Calculated properties

orthorhombic TaFeIrNi in Pmmm, #47
functional: DFT (PBEsol)
mean density of states in a window of roughly ±0.2 eV centred on E_F: 0.592 states/eV per atom
avg. Fermi velocity v_F: 3.419 10⁵ m/s
degree of spin polarisation around E_F: -48.72 %
max. atomic spin moment m_s: 1.676 μ_B
m_L (most magnetic element): 0.088 μ_B
G_Hill: 138.2 GPa

cubic Pd7Ge in Fm-3m, #225, (001) in-plane biaxial strain of +1.2%
functional: r2SCAN meta-GGA
mean density of states in a window of roughly ±0.2 eV centred on E_F: 1.228 states/eV per atom
strain energy: 1.199 meV/atom
mean in-plane stress σ_∥ (positive = tensile): 1.074 GPa

hexagonal Zr2NiSbP in P6_3/mmc, #194
functional: r2SCAN meta-GGA
mean density of states in a window of roughly ±0.2 eV centred on E_F: 0.593 states/eV per atom

BaEr2MnO5 in Immm
functional: DFT (PBEsol)
mean density of states in a window of roughly ±0.2 eV centred on E_F: 1.342 states/eV per atom
degree of spin polarisation around E_F: -88.96 %
max. atomic spin moment m_s: 3.222 μ_B

tetragonal Mn2Fe5Pt in P4mm, #99
functional: DFT (PBEsol)
mean density of states in a window of roughly ±0.2 eV centred on E_F: 1.094 states/eV per atom
degree of spin polarisation around E_F: 20.20 %
max. atomic spin moment m_s: 2.750 μ_B

hexagonal U2Zr in P6/mmm, #191
functional: SCAN
mean density of states in a window of roughly ±0.2 eV centred on E_F: 1.969 states/eV per atom
avg. Fermi velocity v_F: 2.021 10⁵ m/s

tetragonal Sn2ZnBi2 in I4/mmm, #139
functional: r²SCAN+SOC
mean density of states in a window of roughly ±0.2 eV centred on E_F: 0.513 states/eV per atom

Zr4RuSi4 in C2/m, +2.4% shear strain between [010] and [001]
functional: AM05
mean density of states in a window of roughly ±0.2 eV centred on E_F: 0.479 states/eV per atom

orthorhombic NbMoTe4 in Amm2, #38, uniaxially strained by -0.8% along [100]
functional: HSE06 hybrid DFT
mean density of states in a window of roughly ±0.2 eV centred on E_F: 0.381 states/eV per atom

CsCl-type ruthenium aluminide, +1.6% (110) biaxial strain, out-of-plane dimension fixed
functional: DFT (PBEsol)
mean density of states in a window of roughly ±0.2 eV centred on E_F: 0.810 states/eV per atom
avg. Fermi velocity v_F: 5.473 10⁵ m/s
strain energy: 10.56 meV/atom
mean in-plane stress σ_∥ (positive = tensile): 7.677 GPa

tetragonal BaIr2B2 in I4/mmm, #139
functional: HSEsol
mean density of states in a window of roughly ±0.2 eV centred on E_F: 0.164 states/eV per atom

monoclinic Ag4CuIn3 in P2/m, #10
functional: WC
mean density of states in a window of roughly ±0.2 eV centred on E_F: 0.262 states/eV per atom